Computed values

GGA-PBEsol gives Ba₄HIN₂ in R3̄m, No. 166 a conduction-band effective mass of 0.71 m_e.

GGA-PBEsol gives Be₃Hg₂MgS₆ in Cm, No. 8 a conduction-band effective mass of 0.28 m_e.

GGA-PBEsol gives AlN₄Sc₂Y in Pm, No. 6 a conduction-band effective mass of 0.71 m_e.

HSE predicts that magnesium metasilicate in R32, No. 155 has a conduction-band effective mass of 0.39 m_e.

r2SCAN+SOC gives BeS₂Zn in Pmc2₁, No. 26 (remark: doubtful) a conduction-band effective mass of 0.39 m_e.

GGA-PBEsol gives Ac₃LuO₆ in Cm, No. 8 a conduction-band effective mass of 0.34 m_e.

LDA predicts that O₁₁Sc₂Si₄ in P1̄, No. 2 has a conduction-band effective mass of 1.63 m_e.

LDA gives CdK₄P₂ in R3̄m, No. 166 (cell parameters taken from K₄CdAs₂) a conduction-band effective mass of 0.25 m_e.

mTASK gives Na₃Po₂Se₂Ta in Fmm2, No. 42 a conduction-band effective mass of 1.15 m_e.

r²SCAN predicts that CaMg₂S₃ in Immm, No. 71 has a conduction-band effective mass of 0.46 m_e.

GGA-PBEsol gives Al₃CuP₂Se₂ in P4̄m2, No. 115 a conduction-band effective mass of 0.40 m_e.

MS1 predicts that As₃Co₄S₄Sb in P1, No. 1 has a conduction-band effective mass of 2.46 m_e.

GGA-PBEsol gives AgAlSiTe₄ in I4̄, No. 82 a conduction-band effective mass of 0.41 m_e.

HSE predicts that BIn₃P₃Sb in Amm2, No. 38 has a conduction-band effective mass of 0.11 m_e.

WC gives Bi₂K₂O₅ in P1, No. 1 a conduction-band effective mass of 2.26 m_e.

GGA-PBEsol gives MgCdSi2Sb4 in I-4 a conduction-band effective mass of 0.06 m_e.

rVV10 gives HfSn3S3Se5 in P3m1 a conduction-band effective mass of 0.47 m_e.

GGA-PBEsol gives CCa₂F₂N₂ in P3̄m1, No. 164 a conduction-band effective mass of 0.65 m_e.

GGA-PBEsol gives PPdY in F4̄3m, No. 216 (remark: doubtful) a conduction-band effective mass of 0.40 m_e.

mTASK predicts that AsCa₄CsP₂ in P4/mmm, No. 123 has a conduction-band effective mass of 1.07 m_e.

SOGGA gives Cu₃In₂O₆Y in C2/m, No. 12 a conduction-band effective mass of 0.61 m_e.

GGA-PBEsol gives Cl₅K₂STa in I4mm, No. 107 (remark: doubtful) a conduction-band effective mass of 1.29 m_e.

optB88-vdW predicts that ClITl₂ in Amm2, No. 38 has a conduction-band effective mass of 0.50 m_e.

LAK predicts that F₆Ge₂Pb in C2/m, No. 12 has a conduction-band effective mass of 0.78 m_e.

HSE predicts that Bi₃In₄O₁₂Sb in Pm, No. 6 has a conduction-band effective mass of 0.63 m_e.

LDA (VWN) gives BaS₃Sn₂ in I4/mmm, No. 139 a conduction-band effective mass of 0.14 m_e.

TASK gives S₃SbZn in C2/m, No. 12 a conduction-band effective mass of 0.73 m_e.

GGA-PBEsol gives CdPbSTe in R3m, No. 160 a conduction-band effective mass of 0.14 m_e.

HSE06+D3(BJ) gives YTlSe3 in R3m a conduction-band effective mass of 0.21 m_e.

SCAN+rVV10 predicts that MgHfO3 in R-3 has a conduction-band effective mass of 2.11 m_e.

EV93 predicts that AlB₂N₅Sc₂ in R3m, No. 160 has a conduction-band effective mass of 0.46 m_e.

PBEsol+D3(BJ) predicts that ZnCN2 in R-3m has a conduction-band effective mass of 0.70 m_e.